Calculated properties

Task: estimate the DFT (PBEsol) result for NiCo$_3$TaZr (R3m, #160).
Answer: density 11.05 g/cm³, average distance from each atom to its closest neighbor 2.505 Å, a-axis lattice constant 4.773 Å, unit cell dimension c 11.60 Å, average distance from Co to its 6 nearest neighbors 2.382 Å and average distance from Ni to its 6 nearest neighbors 2.374 Å

Task: estimate the DFT (PBEsol) result for Au$_2$C$_3$Se$_3$ (P-1, #2).
Answer: density 7.309 g/cm³, average distance from each atom to its closest neighbor 1.869 Å, a-axis lattice constant 4.447 Å, unit-cell edge length b 8.582 Å, unit cell dimension c 9.035 Å and mean nearest-neighbour distance of Se 1.929 Å

Q: What does r2SCAN meta-GGA give for NiCo$_2$Fe$_3$Ge$_3$ (Amm2, #38)?
A: The density is 8.335 g/cm³, the average distance from each atom to its closest neighbor is 2.380 Å, the a-axis lattice constant is 3.482 Å, the unit-cell edge length b is 10.50 Å, the unit cell dimension c is 6.125 Å and the average distance from Co to its 4 nearest neighbors is 2.317 Å.

Task: estimate the r2SCAN meta-GGA result for Zr$_4$Si$_5$Ge$_3$ (Cm, #8).
Answer: density 5.780 g/cm³, average distance from each atom to its closest neighbor 2.613 Å, a-axis lattice constant 7.466 Å, unit-cell edge length b 7.397 Å, unit cell dimension c 7.753 Å and conventional unit-cell parameter β 103.9 deg